{"compound": "Ga2Se2Te", "space_group": "I41md", "system": "+1.5% biaxial strain in the (001) plane", "method": "HSE06", "theoretical bandgap [eV]": 2.64}